Simulation summary

Pd6AgAu3Sn2 (Cm)
functional: HISS
V/N: 17 Å3/atom

In3AlSb4 (R3m, rhombohedral)
functional: r2SCAN meta-GGA
V/N: 34 Å3/atom